Computed values

## (10-11) V2Pd2C surface (space group R-3m), 7.3 Å film
HSE06 results
E_vac − EF: 4.28 eV

## SrRuGa, (101) film, about 8 Å thick (on the ordered crystal's own axes), with Sn for the outermost Ga
LDA results
E_vac − EF: 4.19 eV

## MgHf4N5, (001) thin film, about 9 Å thick ({100} on the underlying cubic axes), with Ca for the outermost Mg
HSE06 results
remark: doubtful: this k-mesh is coarse for a metal
E_vac − EF: 1.56 eV

## Hf2TiNi (space group P4/mmm), (110) surface, 6.6 Å film
LDA results
E_vac − EF: 3.57 eV

## YCo2Zn (space group R3m), (11-20) surface, 6.0 Å film
HSE06 results
remark: doubtful
E_vac − EF: 3.68 eV

## (001) Ti2Cr2C3 surface (space group C2/m), 9.6 Å film
r²SCAN results
remark: doubtful
E_vac − EF: 3.93 eV

## W2SnTeS3Se2, atomically thin sheet
HSEsol results
remark: doubtful: this k-mesh is coarse for a metal
E_vac − EF: 5.21 eV

## (110) TiCo2Sn surface (space group P4/mmm), 8.7 Å film
PBEsol results
E_vac − EF: 4.39 eV